crystal	functional	E$_{rel}$ (start = 0) [eV]
Si: the Si(001) surface with 1 F, 1 Ge and 1 H added, and 1 Si removed, structure 78a619	PBEsol	-3.85
HfO2: polar orthorhombic HfO2 with 1 O, 1 Si, 1 Y and 1 H added, and 2 Hf removed, in charge state −2, structure 9f641b	PBEsol	-0.92